Calculated properties

formula; space group; system; theory; remark; result
the reaction MoCl2* → MoCl* + Cl* on Mo(111); -; -; harmonic transition-state theory on rev-vdW-DF2; this method missed its lab check on barriers; "log10 k_f(200 °C) in s⁻¹ 10.2; log10 k_f(300 °C) in s⁻¹ 10.7; log10 k_f(400 °C) in s⁻¹ 11.0; base-10 logarithm of the per-site reverse rate constant in s⁻¹ at 300 °C and unit coverages 9.9"
gaseous Fe(C5Me5)2; -; -; PBE0-D3(BJ); -; "distance from the central Fe to the ligand C atom 2.040 Å; partial charge on the central Fe from IAO population analysis 0.75 e; Q_Bader of the central Fe 0.75 e"
12.5 cat.% Y + 6.25 cat.% Ge co-doped tetragonal ZrO₂ (P42/nmc) with compensating O vacancies on 3.12% of O sites; -; stress-free, one quasi-random Zr26Y4Ge2O62 cell; DFT (PBEsol); not checked against measurements; calculated electronic band gap (counting any defect levels) 3.94 eV
the reaction NH3* + Cl* → NH2* + HCl* on Si-terminated tetragonal MoSi2(112); -; -; rev-vdW-DF2; not checked against measurements; ΔE_r (each adsorbed species calculated separately) 1.17 eV
THF-loss channel leading to BF₃⁻ in gas-phase DEA to BF₃·THF; -; thf: tetrahydrofuran; B2GP-PLYP-D3(BJ)//ωB97X-D3(BJ); not checked against measurements; E_th (thermochemical, 0 K) 1.30 eV
antiparallel SnSe₂ bilayer undergoing an interlayer translation from the AbC AcB to the AbC BaC registry; -; under a vertical pressure of 4 GPa, sites lettered from the bottom, anions in capitals; DFT (LDA); not checked against measurements; "lattice constant a (taken from the isolated layer and kept fixed) 3.771 Å; change in electrostatic potential difference across the slab (vacuum above minus vacuum below) -128.5 mV; switchable 2D polarisation (half the magnitude of the change in vertical dipole per unit area) 0.569 pC/m; sliding barrier ΔE 74.69 meV per unit cell; interlayer slip barrier per unit interface area 6.064 meV/Å²; maximum lateral force per unit area during interlayer sliding 1396 MPa"
amorphous HfO₂ (6.7 F nm⁻²); -; etch step *HfF5 + *O + HF(g) + H2O(g) → *HfF5-F + *O-H + H2O(g) (HF splitting its H-F bond over HfF5 and O, with H2O as the proton's relay), at a site where one Hf atom starts bonded to F at 1.89, F at 2.06, F at 2.09, F at 2.15, F at 2.16, O at 1.96 Å, 1.19 nm² cell; r²SCAN+rVV10; "not checked against measurements; one patch of a glass that a learned potential made; one site of one small amorphous model; the surface is metastable, as it has a lower form"; "E_coads of both molecules before reaction (negative if bound) -2.04 eV; energy of the separated products relative to the separated reactants -0.58 eV; lowest reaction energy found among the sites, separated reactants to separated products -0.89 eV; ΔE_rxn (separated reactants → adsorbed products, before desorption) -1.58 eV"
amorphous Si₃N₄, surface groups: 4.3 NH₂/nm² + 4.3 NH/nm²; -; full inhibitor layer of HCOOH (bound by HCOOH + NH2* → CHO2* + NH3), 1.16 nm² cell, 4.3 molecules per nm²; r²SCAN+rVV10; "this method missed its lab check on layers' densities and losses; one patch of a glass that a learned potential made; the slab has a lower form"; "mean reaction energy, ΔE_rxn, per molecule -0.49 eV; ΔE for re-adding the most weakly bound molecule to the layer -0.39 eV"
diamond-cubic Ge; Fd-3m; Cr on Ge's site, charge -1, 3 unpaired electrons, no free-carrier scattering, 1e20 defects/cm³; HSE06 (partly with r²SCAN force constants) + T-matrix and Boltzmann transport; "the same calculation in r2SCAN missed its lab check on dopants that give free carriers; leaves out scattering by the defect's spin or reorientation; from a small supercell, whose images affect the defect strongly"; "κ_ph at T = 200 K 25.6 W/mK; κ_ph at T = 400 K 17.4 W/mK; κ_ph at T = 600 K 13.3 W/mK"
H₂ on am-Al₂O₃ with a surface OH concentration of 7.2×10¹⁴ cm⁻²; -; coverage 0.90 per nm², intact; RPBE-D3//r²SCAN+rVV10; "not checked against measurements; one small patch, and a learned potential made the glass; the surface is metastable, as it has a lower form"; adsorption energy E_ads (negative = exothermic) -0.13 eV
tetragonal TiGeSb; P4/nmm; r2SCAN structure; r²SCAN with spin–orbit coupling; -; average Fermi velocity 5.52 ×10⁵ m/s
Si-doped tetragonal HfO₂ (P42/nmc) with 6.25% of the cation sites substituted; -; clamped to the polar phase's (001) plane at +3% biaxial strain, in its own lowest orientation, one quasi-random Hf30Si2O64 cell; DFT (r2SCAN); "not checked against measurements; the tetragonal cell is distorted, and is tetragonal only on average"; "shortest edge length of the pseudo-cubic unit cell 5.030 Å; b_pc (a_pc ≤ b_pc ≤ c_pc) 5.147 Å; pseudocubic long-axis length 5.457 Å"